DFT results

Crystal  Symmetry  Theory  Formation enthalpy [eV atom⁻¹]
beta-BiFeO3  Pnma  r2SCAN+U  -1.51
rhombohedral Al2C3V5  R-3m, rhombohedral  r²SCAN  -0.60
AgCuHgGeS4  I-4  r²SCAN  -0.33
Fe6Co  R-3m  r²SCAN  -0.07